Calculated properties

* Ga3As2Sb (Imm2, no. 44), (010) facet, t_film = 12.3 Å: revPBE (remark: doubtful: it includes the strain energy of another functional's geometry) surface energy 0.5 J/m2